Computed values

Within HSE, the Ga_Si–Ti_Si center in 4H-SiC (4H polytype, charge 0, spin 1/2, on the hexagonal site of Si and the quasi-cubic site of Si, about Cs symmetry, nucleus: C with 4 Si at 1.89 to 1.90 Å, 3.0 Å from the atom with the most spin, mean of 2 alike) (remark: probably depends on the cell's size) is found to have a ¹³C hyperfine A-tensor eigenvalue closest to zero of -1.67 MHz, an intermediate-magnitude principal value of the ¹³C hyperfine tensor of -1.78 MHz, a principal ¹³C hyperfine coupling constant of largest magnitude of 26.6 MHz and a core-polarization contribution to the ¹³C isotropic hyperfine coupling constant of -10.9 MHz.